Calculated properties

| crystal | symmetry | system | functional | remark | result |
|---|---|---|---|---|---|
| AsAlNSb | P3m1 | in the unit cell of InAlNSb | r2SCAN meta-GGA | - | mean nearest-neighbour distance 2.168 Å; ⟨dNN⟩ (As site, 3-fold coordination) 2.277 Å |
| VSnO₄ | I4₁md | up-up-down-down antiferromagnetic order | DFT (PBEsol) | - | mean nearest-neighbour distance 1.939 Å |
| Ag₁₃In₃ | Amm2 | uniaxially strained by +2% along [100], zero transverse strain | r2SCAN meta-GGA | - | mean nearest-neighbour distance 2.897 Å; minimum first-shell distance around In 2.881 Å; longest In–neighbour distance in the first coordination sphere 3.173 Å |
| ordered SiAs₀.₅P₀.₅ | Amm2 | in the unit cell of Ge₂AsP | r2SCAN meta-GGA | - | mean nearest-neighbour distance 2.407 Å; ⟨dNN⟩ (Si site, 5-fold coordination) 2.568 Å |
| In2AlN2As | P3m1 | on the lattice of In2AlN2P | r2SCAN meta-GGA | - | mean nearest-neighbour distance 2.095 Å; ⟨dNN⟩ (As site, 4-fold coordination) 2.451 Å |
| Zr₂Cu₃Ga | Fmmm | - | r2SCAN meta-GGA | doubtful | mean nearest-neighbour distance 2.606 Å; lattice parameter a 5.957 Å; b 8.575 Å; unit-cell parameter c 14.84 Å; ⟨dNN⟩ (Cu site, 3-fold coordination) 2.475 Å |
| Ti₂FeIr₂PdTl₂ | P4̄m2 | in the unit cell of Ti₂FeIr₂PdAl₂ | DFT (PBEsol) | - | mean nearest-neighbour distance 2.590 Å; ⟨dNN⟩ (Tl site, 14-fold coordination) 2.788 Å |
| L12 VRh₃ | - | +2.4% equibiaxial strain in (111), other strain components zero | r2SCAN meta-GGA | - | mean nearest-neighbour distance 2.694 Å; minimum first-shell distance around V 2.694 Å; longest V–neighbour distance in the first coordination sphere 2.736 Å |
| Y5ScGa2O2 | Amm2 | +4.5% shear strain between [010] and [100] | r2SCAN meta-GGA | - | mean nearest-neighbour distance 2.484 Å; minimum first-shell distance around Y 2.409 Å; longest Y–neighbour distance in the first coordination sphere 2.487 Å |
| Ga4SnSb2Te | Fmm2 | +2.4% biaxial strain in the (001) plane, other dimensions held | r2SCAN meta-GGA | - | mean nearest-neighbour distance 2.681 Å; minimum first-shell distance around Sn 2.638 Å; longest Sn–neighbour distance in the first coordination sphere 2.647 Å |
| Pd2CuSn4 | R-3m | +3% biaxial strain in the (11-20) plane, other dimensions held | r2SCAN meta-GGA | - | mean nearest-neighbour distance 2.735 Å; minimum first-shell distance around Cu 2.672 Å; longest Cu–neighbour distance in the first coordination sphere 2.843 Å |
| full-Heusler MnCo₂Ge | - | +3% equibiaxial strain in (001), other strain components zero | DFT (PBEsol) | - | mean nearest-neighbour distance 2.497 Å; minimum first-shell distance around Ge 2.497 Å; longest Ge–neighbour distance in the first coordination sphere 2.497 Å |
| Fe₅Co₂Ni | Cmm2 | uniaxially strained by +2% along [100], zero transverse strain | DFT (PBEsol) | - | mean nearest-neighbour distance 2.424 Å; minimum first-shell distance around Fe 2.423 Å; longest Fe–neighbour distance in the first coordination sphere 2.458 Å |
| Sn5Se2I6 | C2/m | on the lattice of Pb5Se2I6 | r2SCAN+rVV10 | - | mean nearest-neighbour distance 3.000 Å; mean radius of the first coordination shell around the tin site 2.975 Å |
| ordered HgSe₀.₈Te₀.₂ | P3m1 | uniaxially strained by -1.5% along [0001], zero transverse strain | r2SCAN meta-GGA | - | mean nearest-neighbour distance 2.683 Å; minimum first-shell distance around Te 2.782 Å; longest Te–neighbour distance in the first coordination sphere 2.839 Å |
| Hf₃Co₃GeSi₂ | P6̄ | in the unit cell of Ti₃Co₃GeSi₂ | r2SCAN meta-GGA | - | mean nearest-neighbour distance 2.415 Å; ⟨dNN⟩ (Hf site, 15-fold coordination) 2.829 Å |